Calculations on Co3Sn2S2 in R-3m (+0.5% biaxial strain in the (0001) plane) with MACE-MPA-0 (machine-learned potential) yield an energy difference ΔE with respect to the unstrained lattice of 0.518 meV atom⁻¹ and an average in-plane stress (tensile positive) of 1.056 GPa.
With PET-MAD-S 1.6 (machine-learned potential), we obtain for orthorhombic Mg₁₄SbSn in Amm2, no. 38 (+2.4% biaxial strain in the (001) plane) an energy difference ΔE with respect to the unstrained lattice of 5.422 meV atom⁻¹ and an average in-plane stress (tensile positive) of 1.534 GPa.
Calculations on orthorhombic LaNaO₆Zr₂ in Imm2, no. 44 (+5.4% shear strain between [010] and [001]) with SevenNet-l3i5 (machine-learned potential) yield an energy difference ΔE with respect to the unstrained lattice of 7.874 meV atom⁻¹ and a τ_shear of 3.354 GPa.
With PET-OMAD-S (machine-learned potential), we obtain for trigonal AuCuSn₂ in P3̄m1, no. 164 (-3.6% uniaxial strain along [0001], other dimensions held) an energy difference ΔE with respect to the unstrained lattice of 13.87 meV atom⁻¹ and a uniaxial stress (tension positive) of -6.677 GPa.
Calculations on PbSnSeTe in P4/mmm (+2% uniaxial strain along [110], other dimensions held) with DFT (PBEsol) yield an energy difference ΔE with respect to the unstrained lattice of 4.545 meV atom⁻¹ and a uniaxial stress (tension positive) of 2.347 GPa.
Calculations on rhombohedral Ba₄O₆Pd in R3̄c, no. 167 (+2.4% biaxial strain in the (10-10) plane) with MACE-MPA-0 (machine-learned potential) yield an energy difference ΔE with respect to the unstrained lattice of 7.498 meV atom⁻¹ and an average in-plane stress (tensile positive) of 2.595 GPa.
With DFT (PBEsol), we obtain for In2GaSb3 in Imm2 (+3.6% uniaxial strain along [100]) (remark: doubtful) an energy difference ΔE with respect to the unstrained lattice of 7.106 meV atom⁻¹.
With MACE-MPA-0 (machine-learned potential), we obtain for Hf3ZrO8 in Amm2 (+1% uniaxial strain along [001]) an energy difference ΔE with respect to the unstrained lattice of 0.879 meV atom⁻¹ and a uniaxial stress (tension positive) of 2.415 GPa.
Calculations on 14H-silicon carbide (+1.6% uniaxial strain along [1-100]) with EDIP (force field) yield an energy difference ΔE with respect to the unstrained lattice of 3.112 meV atom⁻¹ and a uniaxial stress (tension positive) of 5.979 GPa.
With MACE-MPA-0 (machine-learned potential), we obtain for cubic Cr₃Ge in Pm3̄m, no. 221 (-2.25% biaxial strain in the (111) plane, other dimensions held) an energy difference ΔE with respect to the unstrained lattice of 17.62 meV atom⁻¹ and an average in-plane stress (tensile positive) of -11.15 GPa.
With DFT (r2SCAN), we obtain for monoclinic AlCs₂GaS₄ in C2, no. 5 (+2.4% biaxial strain in the (001) plane) an energy difference ΔE with respect to the unstrained lattice of 2.666 meV atom⁻¹ and an average in-plane stress (tensile positive) of 0.619 GPa.
With SevenNet-l3i5 (machine-learned potential), we obtain for monoclinic titanium orthosilicate in P2, no. 3 (+1.5% uniaxial strain along [001]) an energy difference ΔE with respect to the unstrained lattice of 0.809 meV atom⁻¹ and a uniaxial stress (tension positive) of 1.043 GPa.
With DFT (PBEsol), we obtain for orthorhombic C₂GeSi₂Sn in Imm2, no. 44 (+1.5% biaxial strain in the (010) plane) (remark: doubtful) an energy difference ΔE with respect to the unstrained lattice of 5.120 meV atom⁻¹.
Calculations on LiF in Fm-3m (+0.5% uniaxial strain along [001]) with MACE-MPA-0 (machine-learned potential) yield an energy difference ΔE with respect to the unstrained lattice of 0.059 meV atom⁻¹ and a uniaxial stress (tension positive) of 0.450 GPa.
With GFN1-xTB (tight binding), we obtain for δ′-dititanium nitride in I4₁/amd, no. 141 (+1% biaxial strain in the (001) plane) an energy difference ΔE with respect to the unstrained lattice of 1.562 meV atom⁻¹ and an average in-plane stress (tensile positive) of 1.942 GPa.
With PET-OMAD-S+D3(BJ) (machine-learned potential), we obtain for rhombohedral AlAs₅In₄ in R3m, no. 160 (+4.5% shear strain between [0001] and [1-100]) an energy difference ΔE with respect to the unstrained lattice of 3.679 meV atom⁻¹ and a τ_shear of 0.974 GPa.
Calculations on monoclinic Ir₇Ni in C2/m, no. 12 (+2.4% biaxial strain in the (100) plane, other dimensions held) with GFN1-xTB (tight binding) yield an energy difference ΔE with respect to the unstrained lattice of 23.63 meV atom⁻¹ and an average in-plane stress (tensile positive) of 8.751 GPa.
Calculations on orthorhombic MgO₂Zn in Pmn2₁, no. 31 (-0.8% biaxial strain in the (001) plane) with PET-MAD-S 1.6 (machine-learned potential) yield an energy difference ΔE with respect to the unstrained lattice of 0.994 meV atom⁻¹ and an average in-plane stress (tensile positive) of -1.707 GPa.
Calculations on 1T-SSeSn (+1.5% biaxial strain in the (0001) plane, other dimensions held) with PET-MAD-S 1.6+D3(BJ) (machine-learned potential) yield an energy difference ΔE with respect to the unstrained lattice of 5.268 meV atom⁻¹ and an average in-plane stress (tensile positive) of 2.236 GPa.
With rigid-ion Morse (force field), we obtain for rhombohedral GeMg₂O₆Ti in R3, no. 146 (+1.2% biaxial strain in the (0001) plane) an energy difference ΔE with respect to the unstrained lattice of 3.912 meV atom⁻¹ and an average in-plane stress (tensile positive) of 4.988 GPa.
With DFT (PBEsol), we obtain for trigonal Ag₂BaS₂ in P3̄m1, no. 164 (+3% biaxial strain in the (10-10) plane) an energy difference ΔE with respect to the unstrained lattice of 13.07 meV atom⁻¹ and an average in-plane stress (tensile positive) of 2.923 GPa.
Calculations on tetragonal AgI in P4/nmm (+3% biaxial strain in the (001) plane) with SevenNet-0+D3(BJ) (machine-learned potential) yield an energy difference ΔE with respect to the unstrained lattice of 1.653 meV atom⁻¹ and an average in-plane stress (tensile positive) of 0.264 GPa.
Calculations on CuAu-I-type AsGa₂Sb (+1.6% biaxial strain in the (110) plane) with SCAN yield an energy difference ΔE with respect to the unstrained lattice of 5.026 meV atom⁻¹ and an average in-plane stress (tensile positive) of 1.585 GPa.
Calculations on orthorhombic C₄Nb₃Ta in Pmm2, no. 25 (+2.4% biaxial strain in the (100) plane) with PET-MAD-S 1.6 (machine-learned potential) yield an energy difference ΔE with respect to the unstrained lattice of 22.34 meV atom⁻¹ and an average in-plane stress (tensile positive) of 12.53 GPa.